Computed values

| crystal | case | theory | remark | average cation Bader charge in cation layer 1 [e] | average cation Bader charge in cation layer 2 [e] | average cation Bader charge in cation layer 3 [e] | average cation Bader charge in cation layer 4 [e] | average cation Bader charge in cation layer 5 [e] | average cation Bader charge in cation layer 6 [e] |
|---|---|---|---|---|---|---|---|---|---|
| short-circuited W(110)/Hf0.5Zr0.5O2(001)/W(110) capacitor with a polar Pca2_1 film | 8 cation planes thick, ordered alloy, bcc W strained to fit the film, abrupt single-domain model, polarization counted from cubic fluorite, with Mo in place of the metal of the electrode's first plane at its top interface, polarized toward the top interface, planes counted from the interface that the polarization points away from | r2SCAN+rVV10 | not checked against measurements | 2.44 | 2.67 | 2.67 | 2.67 | 2.67 | 2.67 |